Computed values

Cu3Ag3Zn2 (Pm)
functional: DFT (r2SCAN)
real part ε1 of the complex permittivity for 633 nm light: -20
Im(ε) at 633 nm: 6.2